Compound  System  Method  Remark  Isotropic ⁴³Ca hyperfine coupling a [MHz]  Anisotropic ⁴³Ca hyperfine constant b (A∥ = a + 2b) [MHz]
sapphire (Al2O3)  complex formed by a Mg-for-Al substitution and a Ca-for-Al substitution, charge -1, spin 1/2, about C1 symmetry, nucleus: Ca with 6 O at 2.08 to 2.33 Å, part of the defect, 2.12 Å from the atom with the most spin  DD-PBE0 on HSE06 geometries  the isotropic part lacks core polarization  -15.4  -4.23